DFT results

Formula	System	Method	Remark	Result
(2×1)-reconstructed Si(100) surface with each dimer capped by one OH and one H and all OH on the same side of the row	band of the symmetric C-H stretch of CH3 bonded to C (3 modes per cell) at the reacting site after the step O-H* + Hf(NEtMe)4 → O-Hf(NEtMe)3* + HNEtMe, lateral cell size 1.2 nm²	r²SCAN+rVV10	not checked against measurements; this method's intensities are noisy on Si and Ge, and weak ones by twofold or more; the product may have lower forms	infrared band strength per cell for out-of-plane polarisation 9.8 km/mol
amorphous SiO2 with a surface OH density of 4.1 nm⁻²	band of the antisymmetric C-H stretch of CH3 bonded to N (4 modes per cell) at the reacting site after the step O-H* + O-Hf(NEtMe)3* → (O)2Hf(NEtMe)2* + HNEtMe (earlier: Hf(NEtMe)4 binds at O-H and loses NEtMe as HNEtMe), lateral cell size 1.5 nm²	rev-vdW-DF2	not checked against measurements; one small patch, and a learned potential made the glass; the product may have lower forms	infrared band strength per cell for out-of-plane polarisation 58 km/mol
H-passivated Ge(100)-2×1 surface made up of H–Ge–Ge–H dimers	band of the rock of CH3 bonded to C (mixed with the rock of CH3 bonded to N; the highest in wavenumber of 4 such; 3 modes per cell) at the reacting site after the step Ge-H* + Hf(NEtMe)4 → Ge-Hf(NEtMe)3* + HNEtMe, lateral cell size 1.3 nm²	PBEsol	not checked against measurements; the product may have lower forms	infrared band strength per cell for out-of-plane polarisation 0.9 km/mol
β-Si3N4(0001) with 6.0 NH2 and 6.0 NH per nm²	band of the antisymmetric N-H stretch of weakly hydrogen-bonded NH2 bonded to Si (3 modes per cell) at the reacting site before the step N-H* + Hf(OMe)4 → N-Hf(OMe)3* + MeOH, 1.5 nm² cell	PBEsol	not checked against measurements; rough, from few k-points	sum of the two in-plane components of the infrared intensity per cell 110 km/mol